Simulation summary

AlIn2NP2 in Pm / r²SCAN / enthalpy of mixing ΔH_mix from the Pm end members In₃NP₂ and Al₃NP₂ 35.71 meV/atom